Computed values

We ran DFT-r2SCAN on Mg3ZnO4 [R-3m] and found that its ab-plane hole mass is 2.2 m_0 and its hole effective mass along c is 32 m_0.
When Rb3K2InI6 [C2/m] is calculated with r2SCAN+rVV10, the m*_h,b is 3.0 m_0, the hole effective mass at 3° from the c axis is 5.4 m_0 and the hole effective mass at 3° from the normal to the bc plane is 18 m_0.
We ran DFT-r2SCAN on GaN₅Sr₆ [P6₃/mcm] and found that its ab-plane hole mass is 2.6 m_0 and its hole effective mass along c is 3.4 m_0.
We ran DFT-r2SCAN on CdGaO₅Sb [C2/c] and found that its effective mass of holes in the [101] direction is 2.0 m_0, its hole mass along an axis tilted 8° from [101̄] is 6.8 m_0 and its m*_h,b is 13 m_0.